Calculated properties

crystal	symmetry	case	functional	remark	result
GaN(0001) surface precovered with 3/4 ML OH and 1/4 ML H2O atop Ga, with 7.6 HF per nm² then adsorbed	-	1.05 nm² supercell	r²SCAN+rVV10	a rebuilt layer, which a real surface needn't reach; the polar slab has an unscreened field; the starting surface has a lower form	modification-induced vacuum level shift, measured against the potential deep inside the slab 0.84 eV
BN	F-43m	interstitial Cu, charge -1, no free-carrier scattering, 1e20 defects/cm³	HSE06 (partly with r²SCAN force constants) + T-matrix and Boltzmann transport	the same calculation in r2SCAN missed its lab check on dopants that give free carriers; the defect's scattering is probably a little low; from a small supercell, whose images affect the defect strongly	lattice thermal conductivity at 300 K with defect scattering from force-constant changes only (defect mass neglected) 341 W/m-K
monoclinic HfO2	P21/c	S at the O position, threefold O site, neutral, S relaxed off the site, 1e20 defects/cm³, axes a < b < c	r²SCAN + T-matrix and Boltzmann transport	this method missed its lab check; the host's anharmonic force constants fit less well than usual	lattice thermal conductivity κ_lat in the [100] direction at 300 K 11.2 W/m-K; κ_L along b at 300 K 12.4 W/m-K; phonon thermal conductivity normal to the (001) plane at 300 K 9.53 W/m-K
clean (110) facet of W	-	Mo(CO)6 adsorbed on a full inhibitor layer of butyltrihydroxysilane (bound by Si(nBu)(OH)3 → SiC4H11O3* + ½ H2; 5.4 per nm²), surface cell area 1.48 nm²	transition-state theory on optB88-vdW//r²SCAN+rVV10	not checked against measurements; with estimated vibrations	log10(k_des/s⁻¹) for molecular desorption at 150 °C 11.0; log10(k_des/s⁻¹) for molecular desorption at 250 °C 12.1; log10(k_des/s⁻¹) for molecular desorption at 350 °C 12.7
the reaction NHNH* → 2 NH* on Mo(110)	-	-	rev-vdW-DF2	-	transition-state N–N bond length for the bond being broken 1.80 Å; imaginary frequency of the transition state (magnitude, rigid slab) 545 cm^-1; q_Bader(ads) at the TS -1.19 e; zero-point energy contribution to the forward activation barrier -0.08 eV
SiN on Si-terminated tetragonal WSi2(112)	-	-	RPBE//rev-vdW-DF2	the same calculation in rev-vdW-DF2 missed its lab check; the surface itself rearranges	formation energy w.r.t. NH3(g) + SiH4(g) + H2(g) 0.37 eV
gas-phase ion-pair formation e⁻ + TaCl3(OiPr) → TaCl3⁻ + OiPr⁺ (rearranged) + e⁻	-	-	r²SCAN-D4//ωB97X-D3(BJ)	not checked against measurements; a ground state's spin is unsure	thermochemical threshold E_th(0 K) 8.97 eV
WCl5 on am-SiO2 with a surface Si-CH3 concentration of 4.1×10¹⁴ cm⁻²	-	adsorbed without dissociation, 0.69/nm²	rev-vdW-DF2//r²SCAN+rVV10	not checked against measurements; one small patch, and a learned potential made the glass	ΔE_ads (negative means binding) -0.45 eV
bare, unpassivated (001) surface of the C54 polymorph of TiSi2	-	surface Ti atom (bonded to 7 Si, and to O of the adsorbate; level with the adsorbate-free surface's top heavy atom) beside reacted O3 (split into 3 × O (on Si and Ti)), coverage 0.64 × 10¹⁴ cm⁻²	PBEsol ΔSCF on r²SCAN+rVV10 geometries	its lab check passed, but had no case like this; the thin slab distorts; the surface is metastable, as it has a lower form; other products may be lower	Ti 2p3/2 binding energy shift relative to the substrate peak 0.85 eV
rutile TiO2 with 1 Ce for Ti in 8 formula units	-	stress-free, space group P1, the ideal rutile cell's axes a ≤ b, single domain at 0 K and fixed strain	LDA	the same calculation in r2SCAN+rVV10 missed its lab check; a very soft mode makes the permittivity uncertain along one axis; functionals disagree on how polar it is; the cell is polar, so this may be a frozen ferroelectric's response; undoped rutile TiO2 comes out much too soft	mean zero-frequency dielectric permittivity ε(0) 219; static dielectric constant ε_0 in the a direction 246; static dielectric tensor component ε_bb 201; c-axis static dielectric constant 209
gas-phase dissociative ionization e⁻ + SH(NEtMe) → S(NEtMe)⁺ + H + 2 e⁻	-	-	B2GP-PLYP-D3(BJ)//ωB97X-D3(BJ)	not checked against measurements	thermochemical threshold E_th(0 K) 10.34 eV
transition structure for formation of MoH(O)2Br and SiH3SiH2Br via gas-phase ligand exchange of MoO2Br2 with Si2H6	-	singlet pathway	ωB97X-D3(BJ)	-	absolute value of the imaginary frequency 208 cm^-1; bond length d_Mo–Si of the additional bond between the two reacting species 3.20 Å; Mayer bond order (MBO) of the additional Mo–Si bond linking the reactants 0.20; net charge of the first reactant fragment from Hirshfeld population analysis -0.05 e
the intermediate in the aqueous cleavage of the Zn-O bond of Zn(OH)(H2O)2-OGa(OH)2(H2O) (a cluster model of an oxide of In, Ga, Zn or Sn, such as IGZO or ITO) by H2O2 (keeping its O-O bond)	-	3 further explicit waters, etchant at 1 mol/L, a path on which the metal first binds the new group; at this point: with the bond whole and a new group other than water on the metal	B3LYP-D4/C-PCM	-	Zn-O bond distance (bond to the leaving group) 2.014 Å
N DB with three Ga back bonds near the Si3N4/GaN interfaces on the polar faces	-	0.9 Å into the GaN from interface 2, the N face, (000-1), of GaN against Si3N4, total charge 0, reaction: N• + H2 → N-H + H	r²SCAN+rVV10	one path at one site in one model; the released atom ends up bonded, not free; not checked against measurements	ΔE_TS vs. DB⁰ + H2(g) 0.68 eV; energy of the final state with respect to the neutral dangling bond plus free H2 -0.40 eV; reaction energy from isolated reactants to isolated products 0.01 eV
intermediate in the aqueous cleavage of the Si-F bond of Si(OH)3-F by NH3	-	3 further explicit waters, etchant at 1 mol/L, associative path; at this point: adduct	ωB97M-V/SMD//B3LYP-D4	-	Wiberg bond order (WBO) of the silicon–fluorine bond to the leaving group 0.51; net atomic charge of the silicon centre from intrinsic atomic orbitals 1.92 e; leaving-fluorine IAO charge -0.65 e; Wiberg bond order (WBO) of the new silicon–nitrogen bond 0.44
amorphous InGaZnO4 cooled from the melt at 3 K/ps	-	Zn atom (bonded to 4 O; 3.69 Å from the defect) at an O vacancy holding one H (charge +1; as H on metal; the missing O was bonded to 3 In and 1 Zn; nearest metals In at 2.1 Å, In at 2.1 Å, In at 2.5 Å, Zn at 2.7 Å and Ga at 3.1 Å)	r²SCAN	such values missed their lab check; a learned potential made the glass	⁶⁷Zn quadrupolar coupling constant C_Q 18.4 MHz; asymmetry parameter of the nuclear quadrupole interaction 0.63